{"formula": "rutile-type TaO2", "case": "double counting: following, kelvin: 600, wavelength: 633", "xc": "r2SCAN+DMFT at 600 K with no U on the anions, paramagnetic", "energy of the lowest-lying plasmon mode within DMFT (polarisation-averaged or polarised along the best-conducting direction) [eV]": 3.58}
{"formula": "Ni11GaGe4Si2O24", "sg": "P-3m1, trigonal", "case": "double counting: following, bands: r2scan, kelvin: 600, wavelength: 5000", "xc": "r2SCAN+DMFT at 600 K with no U on the anions, paramagnetic", "energy of the lowest-lying plasmon mode within DMFT (polarisation-averaged or polarised along the best-conducting direction) [eV]": 1.13}